| Formula | Case | Theory | Remark | Result |
|---|---|---|---|---|
| MoCl5 adsorbed on the silicon-terminated (112) face of tetragonal MoSi2 already covered with 5.6 iodine atoms per square nanometer | 1.24 nm² surface supercell | rev-vdW-DF2 | this method missed its lab check on clean surfaces; the surface itself rearranges; the layer rearranges into a higher form than its reference, and a lower one may exist; the search may have missed a lower arrangement of the layer | ΔE_ads (negative for stable adsorption) -1.12 eV |
| α-quartz SiO2(0001), geminal silanol density 9.7 nm⁻², loaded with 5.6 nm⁻² HCl | one impact of a neutral 25 eV Ar atom, incident along the normal, on a line that passes 1.41 Å from Cl 2.6 Å above the top and 1.92 Å from H 2.7 Å above the top, slab at 0 K | r²SCAN molecular dynamics | one trajectory, not a mean | maximum depth d_max of Ar below the topmost host atom (negative above it) -0.20 Å; minimum projectile–Cl distance along the trajectory 1.96 Å; minimum projectile–H distance along the trajectory 1.70 Å; minimum projectile–O distance along the trajectory 1.99 Å; minimum projectile–Si distance along the trajectory 2.11 Å |
| zinc-blende SiGe | Ni_Si, an ordered alloy, charge -2, spin 1, about C3v symmetry, nucleus: Ge with 1 Ni at 2.33 Å and 3 Si at 2.39 to 2.41 Å, 2.33 Å from the atom with the most spin, mean of 3 alike | HSE06 | the isotropic part lacks core polarization | a_iso(⁷³Ge) -32.3 MHz; anisotropic ⁷³Ge hyperfine coupling constant b (A∥ = a + 2b) -1.28 MHz |
| amorphous Ga-Zn-O with Ga:Zn = 2:1 | O atom (bonded to 3 Ga; 2.47 Å from the defect) at interstitial H (charge -1; as a hydroxyl; nearest metals Ga at 2.4 Å, Zn at 2.5 Å, Zn at 3.1 Å, Ga at 3.1 Å and Zn at 3.2 Å) | HSE06 on r²SCAN geometries | such values missed their lab check; a learned potential made the glass; it may ionize in a larger cell; metals trap two of the electrons | ¹⁷O C_Q 6.06 MHz |